Computed values

formula, symmetry, system, method, remark, surface energy per unit area [J/m^2], measured
AgCuAl2Te2Se2, C2, (20-1) face, r²SCAN+rVV10, -, 0.5, -
tungsten silicide W2Si, Fddd, (131) face, r²SCAN, -, 2.9, -
Cu2GeTeSe2, Imm2, (011) face, r²SCAN+rVV10, -, 0.5, -
Nb, Im-3m, (100) face, r²SCAN+rVV10, -, 2.7, "Nb (Im-3m): mean surface energy = 2.1 J/m² (high temperature, near melting point)"
calcium nickel oxide Ca2Ni3O8, C2/m, "(310) face, spin polarisation off", r²SCAN+rVV10, -, 1.7, -
palladium germanide Pd13Ge2, P-1, (131) face, RPBE, -, 1.1, -
rhombohedral PdAl, -, (11-20) face, r²SCAN+rVV10, -, 1.8, -
Bi3O2S3, I4/mmm, (001) surface, r²SCAN+rVV10, -, 0.3, -
InHf3N2, P63/mmc, (10-11) surface, r²SCAN, -, 1.8, -
Dy2PtAl4Si2, I4/mmm, (001) surface, r²SCAN, -, 1.3, -
Ag2HgGeSe4, I-42m, (001) face, r²SCAN+rVV10, -, 0.3, -
strontium gallium oxide Sr3Ga4O9, R32, (01-12) face, r²SCAN, -, 0.7, -
Ca3In2Ge3O12 garnet, -, (100) face, r²SCAN, may be polar, 1.6, -
CrVO4-III, -, (001) face, r²SCAN+U+rVV10, -, 1.3, -
Lu-Sc-Rh compound LuScRh2, Fm-3m, (331) face, r²SCAN, -, 1.8, -
iron titanium oxide Fe7Ti3O15, Cc, (101) face, r²SCAN, may be polar, 1.0, -
C15 SrAl2, -, (331) face, r²SCAN, -, 0.8, -
zirconium phosphide ZrP2, Pnma, (210) face, r²SCAN+rVV10, -, 1.4, -
Zr-Mn-Fe compound Zr2MnFe3, P6_3/mmc, (11-20) face, r²SCAN, -, 2.3, -
Mo4Cr5, I4/mmm, "(301) surface, no spin", r²SCAN, -, 3.1, -
scandium zirconium vanadium germanide Sc4ZrV23Ge24, C2, (010) face, r²SCAN, -, 1.6, -
Zr-Pd-Al compound Zr6Pd7Al16, Fm-3m, (331) face, r²SCAN, -, 1.8, -
CdAl4O7, C2/c, (111) surface, r²SCAN, -, 1.4, -
HfNb2C2, R-3m, (0001) surface, r²SCAN, -, 2.6, -
Pb15Tm8ZnSb8O48, P1, (10-1) surface, r²SCAN, -, 0.8, -
TlHP2O7, P21/c, (100) surface, r²SCAN+rVV10, perhaps lowered by a distortion, 0.7, -
Er5Ge3C, P6_3/mcm, (10-11) face, r²SCAN, -, 1.2, -
cadmium zinc sulfide CdZn2S3, Cmc2_1, (110) face, r²SCAN+rVV10, -, 0.6, -
tungsten ruthenium silicide WRu3Si2, P4/mmm, (102) face, r²SCAN, -, 2.6, -
Au2GeTe2S, Cmc2_1, (201) face, r²SCAN+rVV10, -, 0.3, -
CaY16Zn7S32, P-43m, (111) surface, r²SCAN, -, 0.7, -
ZnNiGe2O6, R3, (0001) surface, r²SCAN, -, 0.9, -